DFT results

## otherwise H-covered diamond(110), reaction B(CH3)3(g) → B(CH3)2* + CH3* (dissociative adsorption) at two bonded surface atoms (bare C and bare C), 1.07 nm² cell
r2SCAN+rVV10 results
transition-state Bader charge of the reacting B atom: 1.87 e